{"compound": "a vacancy of S in free-standing monolayer GaS", "method": "rev-vdW-DF2", "stable defect charge q (EF = midgap) [e]": 0.00}
{"compound": "gas-phase reaction Ga(NMe2)3 → GaH(NMe2)2 + MeN=CH2", "method": "ωB97M(2)//PBE0-D3(BJ)", "remark": "not checked against measurements", "heat of reaction at 298 K (ΔH, negative if exothermic) [kJ/mol]": 111.8}
{"compound": "low-density amorphous structure of InGaZnO4 at 4.75 grams per cubic centimetre", "system": "undefected", "method": "r2SCAN ΔSCF", "remark": "such values missed their lab check; a learned potential made the glass", "change in the mean binding-energy difference O 1s less In 3d (relative to crystalline In2O3, highest of 8 quenched samples) [eV]": 0.21, "spread (1 SD) of the change in the mean O 1s − In 3d core-level binding energy separation among 8 quenched structures [eV]": 0.07, "change in the mean binding-energy difference O 1s less Zn 2p (relative to crystalline ZnO, mean over 8 quenched samples) [eV]": -0.35, "change in the mean binding-energy difference O 1s less Zn 2p (relative to crystalline ZnO, lowest of 8 quenched samples) [eV]": -0.46, "change in the mean binding-energy difference O 1s less Zn 2p (relative to crystalline ZnO, highest of 8 quenched samples) [eV]": -0.22, "spread (1 SD) of the change in the mean O 1s − Zn 2p core-level binding energy separation among 8 quenched structures [eV]": 0.09}
{"compound": "one added water molecule (whole or as two hydroxyls) in amorphous In-Ga oxide (In:Ga = 2:1)", "system": "at a site beside a void where it rests at charge 0 as two hydroxyls, with O bonded to In at 2.16 Å, In at 2.20 Å, In at 2.46 Å, and O bonded to Ga at 2.07 Å, Ga at 2.09 Å, In at 2.38 Å", "method": "DD-PBE0", "remark": "a learned potential made the glass; not checked against measurements, and a related check on crystals missed; one site in one model", "energy of two hydroxyls relative to the intact molecule [eV]": -0.81}
{"compound": "gas-phase dissociation TeEtF⁻ → TeEt + F⁻", "method": "ωB97M-V//ωB97X-D3(BJ)", "remark": "not checked against measurements", "0 K dissociation energy [eV]": 1.19}
{"compound": "gas-phase dissociative electron attachment e⁻ + WF5(NEtMe) → WF5⁻ + NEtMe", "method": "ωB97M-V//ωB97X-D3(BJ)", "remark": "not checked against measurements", "thermodynamic threshold (T = 0 K) [eV]": 0.60}
{"compound": "carbon dangling bond with three silicon back bonds near the interface between SiO2 and the polar surfaces of 4H-SiC", "system": "4H-SiC(000-1) C-face/SiO2, interface no. 2, 1.0 Å on the semiconductor side", "method": "HISS", "remark": "one site in one model; the same calculation in HSE06 failed its lab check", "U_eff (q = 0) [eV]": 2.35}
{"compound": "hydroxylated α-cristobalite SiO2(101) with 4.9 single silanols per nm²", "system": "reaction O-SiMe2(NMe2)* + MeOH → O-SiMe2(OMe)* + HNMe2 (co-reactant's ligand exchange; following O-H* + SiMe2(NMe2)2 → O-SiMe2(NMe2)* + HNMe2; the grafted Si is bonded to one O of the surface), 1.63 nm² surface cell", "method": "ωB97M-V//r2SCAN+rVV10 with a CCSD(T) cluster correction", "remark": "r2SCAN+rVV10 missed its lab check on barriers; a higher saddle may lie on the way; the by-product is still bonded", "reverse activation barrier measured from the adsorbed final state [eV]": 0.21}
{"compound": "CH2C adsorbed on TiN(100) exposing both N and Ti atoms", "method": "r2SCAN+rVV10//rev-vdW-DF2", "remark": "the same calculation in rev-vdW-DF2 missed its lab check", "ΔEf [CH4(g)/H2(g) reference] [eV]": 3.50}
{"compound": "an isolated pair of neutral Mn atoms", "system": "lowest electronic state found", "method": "scalar-relativistic r2SCAN", "energy of the highest occupied orbital at an internuclear distance of 0.2 Å [eV]": -4.79, "energy of the highest occupied orbital at an internuclear distance of 0.25 Å [eV]": -5.48, "energy of the highest occupied orbital at an internuclear distance of 0.3 Å [eV]": -5.96, "energy of the highest occupied orbital at an internuclear distance of 0.35 Å [eV]": -6.58, "energy of the highest occupied orbital at an internuclear distance of 0.4 Å [eV]": -5.97, "energy of the highest occupied orbital at an internuclear distance of 0.45 Å [eV]": -4.71}
{"compound": "amorphous Si3N4 with 4.3 NH2 and 4.3 NH per nm²", "system": "reaction [C5H7O2]* + Mo(PhEt)2 → [C5H7O2]Mo(PhEt)* + PhEt (Mo(PhEt)2 = bis(ethylbenzene)molybdenum) at a full inhibitor layer of acetylacetone (enol) (bound by Hacac + NH2* → C5H7O2* + NH3; 3.4 per nm²), less one molecule per cell,, 1.16 nm² cell, gas at 10 Pa", "method": "transition-state theory on HSE06-D3(BJ)//r2SCAN+rVV10", "remark": "not checked against measurements; crowded by its periodic images; from a constrained structure, not a true saddle; its edge-sharing tetrahedra may be unusually reactive; one patch of a glass that a learned potential made; the slab has a lower form; the top may be a constrained point on the way into the layer; with estimated vibrations", "log10 of the net rate per site in s⁻¹ at 150 °C, ignoring competing reactions": -13.4, "log10 of the net rate per site in s⁻¹ at 250 °C, ignoring competing reactions": -11.4, "log10 of the net rate per site in s⁻¹ at 350 °C, ignoring competing reactions": -10.1}
{"compound": "gaseous AlHI2", "system": "name: hydridodiiodoaluminium", "method": "binary-encounter-Bethe (BEB) theory on Hartree-Fock orbitals with an ωB97M-V threshold", "remark": "not checked against measurements", "electron collisional ionisation rate coefficient in a Maxwellian plasma with kT_e = 2 eV [m³/s]": 6.2e-16, "electron collisional ionisation rate coefficient in a Maxwellian plasma with kT_e = 3 eV [m³/s]": 4.8e-15, "electron collisional ionisation rate coefficient in a Maxwellian plasma with kT_e = 5 eV [m³/s]": 2.8e-14, "electron collisional ionisation rate coefficient in a Maxwellian plasma with kT_e = 10 eV [m³/s]": 1.2e-13}